Calculated properties

r2SCAN+rVV10 predicts that the reaction [C7H5O2]* + Ru(tmm)(CO)3 → [C7H5O2]Ru(tmm)(CO)2* + CO (Ru(tmm)(CO)3 = tricarbonyl(trimethylenemethane)ruthenium) at a full inhibitor layer of benzoic acid (bound by PhCOOH + OH* → C7H5O2* + H2O; 0.7 per nm²) on amorphous SiO₂ with a methylated surface, used as a model of SiOCH, having 2.8 Si-CH₃ and 1.4 OH per square nanometer (1.45 nm² surface unit cell) (remark: not checked against measurements; an unconfirmed saddle; one patch of a glass that a learned potential made; the slab may have a lower form) has a transition-state energy relative to the separated reactants of 1.35 eV and an energy barrier with respect to the adsorbed state of 1.95 eV.